With DFT-PBE, we obtain for F incorporated on the O sublattice (F_O) in Na4OBr2 (space group #139) (1 out of 5) a substitution energy of -0.80 eV.

Calculations on In incorporated on the Pb sublattice (In_Pb) (next to 4 S and 2 Te) in Pb6S3SeTe2 (space group #10) (1 out of 12) with DFT-PBE yield a substitution energy of 0.59 eV.

Calculations on Sn substituting for Al in Ti4AlC2Sb (space group P-6m2) (1 in 4) with PET-OMat-S (machine-learned potential) yield a substitution energy of -0.46 eV.

With DFT-PBEsol, we obtain for Ba incorporated on the Y sublattice (Ba_Y) in YScInN3 (space group #44) (1 out of 5) a substitution energy of 5.76 eV.

Calculations on Se incorporated on the Br sublattice (Se_Br) in a sheet of Ca2CuO2Br2 (1 out of 8) with r2SCAN+SOC (remark: doubtful: it includes the strain energy of another functional's geometry) yield a substitution energy of 2.13 eV.

Calculations on In incorporated on the Sn sublattice (In_Sn) in SnMoS4 (space group #187) (1 out of 4) with DFT (LDA) yield a substitution energy of -0.21 eV.

With DFT-PBE, we obtain for Zn incorporated on the Al sublattice (Zn_Al) in CuAlGe2P4 (space group #82) (1 out of 4) a substitution energy of 0.86 eV.

With r2SCAN+SOC, we obtain for Al incorporated on the Si sublattice (Al_Si) in WGeSi (space group #107) (1 out of 9) (remark: doubtful: it includes the strain energy of another functional's geometry) a substitution energy of -0.24 eV.

With DFT (LDA), we obtain for Sb substituting for P (next to 4 Ga) in Ga3AlP4 (space group P-4m2) (1 in 16) (remark: doubtful: it includes the strain energy of another functional's geometry) a substitution energy of 0.93 eV.

With SevenNet-0 (machine-learned potential), we obtain for S substituting for N (site 2 of 8) in TiGe3Si2N8 (space group Pm) (1 in 24) a substitution energy of 1.40 eV.

With DFT-PBEsol, we obtain for C substituting for N (next to 2 Al and 2 Ga) in GaAl2N3 (space group P2) (1 in 12) (remark: doubtful: it relaxed to a cell whose proportions differ from the given one's by over 8%) a substitution energy of 4.32 eV.

With DFT-PBE, we obtain for In incorporated on the Cd sublattice (In_Cd) (site 2 of 3) in Cd5ZnSe6 (space group #146) (1 out of 10) (remark: doubtful: it includes the strain energy of another functional's geometry) a substitution energy of 0.80 eV.

With PET-OMAD-S (machine-learned potential), we obtain for P incorporated on the Si sublattice (P_Si) in Ge3Si (space group #186) (1 out of 8) a substitution energy of 0.36 eV.

Calculations on Ta substituting for Nb in Hf2NbN3 (space group P-3m1) (1 in 4) with PET-OMAD-S (machine-learned potential) yield a substitution energy of 0.14 eV.

With DFT-PBEsol, we obtain for As incorporated on the Si sublattice (As_Si) (next to 2 Mo, 5 Si and 3 W) in W2MoSi6 (space group #12) (1 out of 30) a substitution energy of 1.15 eV.

With PET-OMat-S (machine-learned potential), we obtain for Cr incorporated on the Ti sublattice (Cr_Ti) in NiAs-type TiAs (-0.8% (0001) epitaxial strain, dopant fraction 1/18) a substitution energy of 1.62 eV.

With DFT-r2SCAN, we obtain for As incorporated on the Se sublattice (As_Se) (next to 3 Ge) in a sheet of GeSb2Se4 (1 out of 16) (remark: doubtful: it includes the strain energy of another functional's geometry) a substitution energy of 1.14 eV.

Calculations on As incorporated on the O sublattice (As_O) (next to 1 Hf and 2 Ru) in HfRu2IrO8 (space group #71) (1 out of 16) with MACE-MPA-0 (machine-learned potential) yield a substitution energy of 4.63 eV.

With DFT-PBEsol, we obtain for As substituting for S (site 5 of 8) in NbWMo2S8 (space group P1) (1 in 24) (remark: doubtful: it includes the strain energy of another functional's geometry) a substitution energy of 2.04 eV.

Calculations on Sn incorporated on the Al sublattice (Sn_Al) in YAl2 (space group #227) (1 out of 16) with revTPSS (remark: doubtful: it includes the strain energy of another functional's geometry) yield a substitution energy of -0.19 eV.

With DFT-PBE, we obtain for Pb incorporated on the In sublattice (Pb_In) (site 2 of 3) in In3Ga2P3As2 (space group #8) (1 out of 9) (remark: doubtful) a substitution energy of 1.24 eV.

Calculations on P incorporated on the S sublattice (P_S) (site 1 of 3) in TaMoS3Se (space group #156) (1 out of 12) with DFT (LDA) (remark: doubtful: it includes the strain energy of another functional's geometry) yield a substitution energy of 2.24 eV.

With SCAN, we obtain for Sc incorporated on the Mg sublattice (Sc_Mg) in C15 MgZn2 (1 out of 8) (remark: doubtful: it includes the strain energy of another functional's geometry) a substitution energy of -0.86 eV.

Calculations on Sb incorporated on the Mg sublattice (Sb_Mg) in rutile MgF2 (+1.5% (001) epitaxial strain, dopant fraction 1/8) with DFT-PBE yield a substitution energy of 7.22 eV.